First-principles data

Hf₂Ta₃C₅ in #71, (010)-oriented surface, 9.0 Å film
functional: PBEsol
γ_surf: 1.76 J m-2

GeSi₃C₃Sn in #156, neutral germanium antisite on the silicon site (site 3 of 3), 32-atom cell, from the pure elements
functional: PBE
remark: doubtful: it includes the strain energy of another functional's geometry
formation enthalpy: 1.07 eV